Computed values

r2SCAN run on amorphous In-Ga oxide (In:Ga = 2:1), In atom (bonded to 6 O at 2.06 to 2.53 Å), defect-free, quenched sample 3 (remark: such values missed their lab check, which had only other elements; a learned potential made the glass; the sign means little, as η is near 1) finished: QCC C_Q for In-115 = -176 MHz, electric-field-gradient (EFG) asymmetry η = 0.98
r2SCAN with half a core hole run on In-Ga-Zn oxide (amorphous, 10:1:1 metal atomic ratio), mean spectrum of 8 random O atoms, no defects, quench #6, broadening = 1 eV, energy calibrated to expt. ZnO peak (remark: such values missed their lab check; a learned potential made the glass) finished: O K-edge absorption onset at a cross section of 0.25 Mb = 531.32 eV, E_centroid (O K-edge XAS, 528–548 eV) = 538.42 eV, O K-edge XANES peak energy (peak 1 of 2) = 533.5 eV, E_peak (O K-edge XAS, 2nd of 2 peaks) = 537.7 eV